DFT results

Task: estimate the ωB97M-V//ωB97X-D3(BJ) result for the gas-phase dissociation ZnEt2(OMe2)⁺ → ZnEt2 + Me2O⁺ (remark: not checked against measurements).
Answer: ΔE of dissociation at 0 K 2.65 eV

Task: estimate the r²SCAN+rVV10 result for wurtzite AlN alloyed with Gd at 8.33% of the cation sites ((0001) film, equibiaxial strain 0%, one SQS realization (Al₄₄Gd₄N₄₈), single polarization domain) (remark: not checked against measurements).
Answer: stiffness tensor element c11 354 GPa, stiffness tensor element c12 140 GPa, stiffness tensor element c13 114 GPa, stiffness tensor element c33 334 GPa and stiffness tensor element c44 107 GPa

Task: estimate the transition-state theory on RPBE//r²SCAN+rVV10 result for the etch step (*Ge)(*GeCl)(*Si)SiCl + HCl(g) → (*Ge)(*GeCl)SiCl2 + *SiH (HCl breaking the Si-Si back bond) on Si₀.₅Ge₀.₅(100)-(2×1) surface, each dimer atom capped by one Cl (surface unit cell of 1.22 nm²) (remark: r2SCAN+rVV10 missed its lab check on barriers; one random arrangement of the alloy).
Answer: log10 of the rate in s⁻¹ at which a free site reacts over the barrier with the gas at 1 Torr, 25 °C -34.8, log10 of the rate in s⁻¹ at which a free site reacts over the barrier with the gas at 1 Torr, 250 °C -18.6 and log10 of the rate in s⁻¹ at which a free site reacts over the barrier with the gas at 1 Torr, 600 °C -9.9

Q: What does HSE06 give for Al3 Pt2 (P-3m1) (remark: not checked against measurements)?
A: The G/A (ballistic) across (0001) is 0.323 ×10¹⁵ S/m², the G/A (ballistic) across (10-10) is 0.485 ×10¹⁵ S/m², the G/A (ballistic) across (11-20) is 0.487 ×10¹⁵ S/m², the G/A (ballistic) across (10-11) is 0.443 ×10¹⁵ S/m² and the orientation-averaged ballistic conductance per unit area is 0.438 ×10¹⁵ S/m².